Formula; Space group; Functional; Average DOS within approximately ±0.4 eV of the Fermi level [states/eV per atom]; Spin polarization near the Fermi level [%]; Maximum spin magnetic moment on a single atom [μ_B]
Mn₃Hg₃Se₂Te₄; P3m1, No. 156; TASK; 0.035; 63.55; 4.575